Formula  Symmetry  System  Method  Result  experiment
Mg2SnSiP4  P1  -  r2SCAN+rVV10  density 2.91 g/cm³; formation energy ΔE_cp relative to the most competing phases 3 meV/atom; atomisation energy per atom 3.72 eV/atom  -
Ta3Pt3WSe6S8  P-3  -  DFT-r2SCAN  density 7.22 g/cm³; formation energy ΔE_cp relative to the most competing phases 76 meV/atom; atomisation energy per atom 4.92 eV/atom; DOS(E_F) 0.33 per eV per atom  -
Na2Li3Fe5O10  P21/m  -  r2SCAN+U+rVV10  density 4.37 g/cm³; formation energy ΔE_cp relative to the most competing phases 40 meV/atom  -
Pd4Al3Ge  R3  -  DFT-r2SCAN  density 8.25 g/cm³; formation energy ΔE_cp relative to the most competing phases 24 meV/atom; atomisation energy per atom 4.66 eV/atom; DOS(E_F) 0.20 per eV per atom  -
Ca6Sn13Te20  P4/mmm  -  r2SCAN+rVV10  density 5.73 g/cm³; formation energy ΔE_cp relative to the most competing phases 38 meV/atom; atomisation energy per atom 3.53 eV/atom; DOS(E_F) 0.26 per eV per atom  -
AlTi3O8  P-1  without spin polarization  r2SCAN+U  density 3.62 g/cm³  -
Ti2MoC3  P63/mmc  -  DFT-r2SCAN  density 6.24 g/cm³; formation energy ΔE_cp relative to the most competing phases -16 meV/atom; atomisation energy per atom 7.07 eV/atom; DOS(E_F) 0.03 per eV per atom  -
zirconium  Cmcm  -  DFT-r2SCAN  density 6.52 g/cm³; formation energy ΔE_cp relative to the most competing phases 24 meV/atom; atomisation energy per atom 5.67 eV/atom; DOS(E_F) 1.07 per eV per atom  Zr (P63/mmc): cohesive energy 609 kJ/mol, or 6.31 eV per atom (atomisation enthalpy); Zr (hcp, P63/mmc): density 6.51 g/cm³ (293 K)
CuTiS2  R3m  -  DFT-r2SCAN  density 4.45 g/cm³; formation energy ΔE_cp relative to the most competing phases 77 meV/atom; atomisation energy per atom 4.73 eV/atom; DOS(E_F) 0.52 per eV per atom  -
AgCu2Se2  P-42_1m  -  DFT-r2SCAN  density 6.90 g/cm³; formation energy ΔE_cp relative to the most competing phases 18 meV/atom; atomisation energy per atom 3.30 eV/atom; DOS(E_F) 0.81 per eV per atom  -
2H-tungsten sulfide selenide  -  -  r2SCAN+rVV10  density 8.45 g/cm³; formation energy ΔE_cp relative to the most competing phases 7 meV/atom; atomisation energy per atom 5.48 eV/atom  -
LiZnGaS3  Cm  -  r2SCAN+rVV10  density 3.38 g/cm³; formation energy ΔE_cp relative to the most competing phases 27 meV/atom; atomisation energy per atom 3.68 eV/atom  -